Simulation summary

## gaseous GaMe3(py), py: pyridine
PBE0-D3(BJ) results
central-atom-to-ligand Ga-C distance: 1.984 angstrom
central-atom-to-ligand Ga-N distance: 2.160 angstrom
IAO net atomic charge on the central gallium atom: 0.83 e
q_Bader(Ga), central atom: 1.38 e

## gaseous Ga(iPr)2, name: diisopropylgallium
ωB97X-D3(BJ) results
r(Ga-C) (center to ligand): 2.021 angstrom
C-Ga-C bond angle: 116 °

## gaseous GaMe(OAc)⁻, singlet, anion of: (acetato)(methyl)gallium
ωB97X-D3(BJ) results
r(Ga-C) (center to ligand): 2.078 angstrom
shortest central atom–ligand distance d(Ga–O): 2.307 angstrom
longest center-to-ligand Ga–O distance: 2.389 angstrom
∠C–Ga–O: 90 °
O-Ga-O bond angle: 56 °

## gaseous GaMe2(NHMe)
PBE0-D3(BJ) results
central-atom-to-ligand Ga-C distance: 1.956 angstrom
central-atom-to-ligand Ga-N distance: 1.818 angstrom
IAO net atomic charge on the central gallium atom: 0.92 e
q_Bader(Ga), central atom: 1.41 e

## gaseous GaMe2(OEt)
PBE0-D3(BJ) results
central-atom-to-ligand Ga-C distance: 1.953 angstrom
central-atom-to-ligand Ga-O distance: 1.793 angstrom
IAO net atomic charge on the central gallium atom: 1.03 e
q_Bader(Ga), central atom: 1.47 e

## gaseous GaMe2(OCH2CF3)
PBE0-D3(BJ) results
central-atom-to-ligand Ga-C distance: 1.948 angstrom
central-atom-to-ligand Ga-O distance: 1.812 angstrom
IAO net atomic charge on the central gallium atom: 1.04 e
q_Bader(Ga), central atom: 1.47 e

## gaseous [GaMe2F]2
PBE0-D3(BJ) results
central-atom-to-ligand Ga-C distance: 1.940 angstrom
central-atom-to-ligand Ga-F distance: 1.954 angstrom
IAO net atomic charge on the central gallium atom: 1.10 e
q_Bader(Ga), central atom: 1.57 e
central atom–central atom distance: 2.999 angstrom

## first-order saddle point on the gas-phase ligand-exchange pathway from Ga(CH3)3 + SiCl4 to Ga(CH3)2Cl + SiCl3CH3, singlet reaction channel
ωB97X-D3(BJ) results
breaking gallium–carbon bond distance: 2.11 angstrom
Ga-C Mayer bond order (breaking bond): 0.59
breaking silicon–chlorine bond distance: 2.13 angstrom
Si-Cl Mayer bond order (breaking bond): 0.93
length of the forming Ga–Cl bond: 2.43 angstrom
Mayer bond order (MBO) of the Ga–Cl bond being formed: 0.37

## insertion reaction Ga(CH3)3 + SiH2 → Ga(SiH2CH3)(CH3)2 in the gas phase
ωB97X-D3(BJ) results
length of the reacting Ga–C bond in the first reactant: 1.97 angstrom
BO_Mayer(Ga–C) of the reacting bond in reactant 1: 1.03
Ga partial charge in the first reactant (Hirshfeld scheme): 0.52 e

## gaseous GaMe(Me-amd)⁺, singlet, cation of: (N,N'-dimethylacetamidinato)(methyl)gallium
ωB97X-D3(BJ) results
r(Ga-C) (center to ligand): 1.916 angstrom
r(Ga-N) (center to ligand): 1.921 angstrom
∠C–Ga–N: 145 °
N-Ga-N bond angle: 70 °

## the transition state of the gas-phase ligand exchange Ga(CH3)3 + TiCl4 → Ga(CH3)2Cl + Ti(CH3)Cl3, singlet path, step 2 of 2
ωB97X-D3(BJ) results
d(Ga–C) for the bond broken by the reaction: 2.65 angstrom
Mayer bond order (MBO) of the Ga–C bond cleaved during the reaction: 0.14
d(Ti–Cl) for the bond broken by the reaction: 2.59 angstrom
Mayer bond order (MBO) of the Ti–Cl bond cleaved during the reaction: 0.48
d(Ga–Cl) for the bond formed by the reaction: 2.25 angstrom
Ga–Cl Mayer BO (bond made in the reaction): 0.72

## gaseous GaMe2(StBu)⁺, doublet, cation of: (tert-butanethiolato)dimethylgallium
ωB97X-D3(BJ) results
r(Ga-C) (center to ligand): 1.936 angstrom
distance between the gallium and sulfur atoms: 2.398 angstrom
C-Ga-C bond angle: 144 °
∠C–Ga–S: 108 °